Compound  Symmetry  Case  Theory  Remark  Result
monoclinic ZrO$_2$  No. 14  H$_{\mathrm{i}}$–Ta$_{\mathrm{Zr}}$ center, ground-state configuration in each charge state  HSE06 hybrid DFT  not checked against measurements  minimum principal component of the elastic dipole tensor for q = 0 (positive = expansive) -6.8 eV; P$_2$ (q = 0), elastic dipole tensor eigenvalue with P$_1$ ≤ P$_2$ ≤ P$_3$ (positive for expansion) -2.4 eV; P$_1$ in the 0 charge state (elastic dipole principal values ordered P$_1$ ≥ P$_2$ ≥ P$_3$, positive for dilatation of the crystal) -0.8 eV
MgO  -  Ga$_{\mathrm{Mg}}$–Ga$_{\mathrm{Mg}}$ center, ground-state configuration in each charge state  r2SCAN meta-GGA  the pair may not be bound; not checked against measurements  lowest eigenvalue of the elastic dipole tensor in charge state -2, with the Fermi level at the VBM (positive for lattice expansion) 25.6 eV; median eigenvalue of P$_{ij}$ for q = -2 and E$_F$ = E$_v$ (positive = lattice expansion) 29.3 eV; P$_1$ in the -2 charge state for E$_F$ = E$_v$ (elastic dipole principal values ordered P$_1$ ≥ P$_2$ ≥ P$_3$, positive for dilatation of the crystal) 35.4 eV
Si  -  S$_{\mathrm{Si}}$–As$_{\mathrm{Si}}$ center, ground-state configuration in each charge state  HSE06 hybrid DFT  -  minimum principal component of the elastic dipole tensor for q = 0 (positive = expansive) -2.6 eV; P$_2$ (q = 0), elastic dipole tensor eigenvalue with P$_1$ ≤ P$_2$ ≤ P$_3$ (positive for expansion) -2.6 eV; P$_1$ in the 0 charge state (elastic dipole principal values ordered P$_1$ ≥ P$_2$ ≥ P$_3$, positive for dilatation of the crystal) 9.1 eV
C-type Y$_2$O$_3$  -  In$_{\mathrm{i}}$, lowest-energy state along the hop path  HSE06 hybrid DFT  not checked against measurements  lowest eigenvalue of the elastic dipole tensor in charge state +3, with the Fermi level at the VBM (positive for lattice expansion) 9.9 eV; median eigenvalue of P$_{ij}$ for q = +3 and E$_F$ = E$_v$ (positive = lattice expansion) 9.9 eV; P$_1$ in the +3 charge state for E$_F$ = E$_v$ (elastic dipole principal values ordered P$_1$ ≥ P$_2$ ≥ P$_3$, positive for dilatation of the crystal) 12.3 eV